amorphous InGaZnO<sub>4</sub> with a low mass density of 4.75 g cm⁻³, In atom (bonded to 5 O and 1 H; to 6 O without the defect; 1.91 Å from the defect) at an O vacancy holding one H (charge +1; as H on metal; the missing O was bonded to 1 In and 3 Zn; nearest metals Zn at 1.9 Å, In at 1.9 Å, Zn at 2.0 Å, Zn at 3.1 Å and Zn at 3.2 Å); LAK on r²SCAN geometries (remark: such values missed their lab check, which had only other elements; a learned potential made the glass); nuclear quadrupole interaction constant C_Q(¹¹⁵In) -120 MHz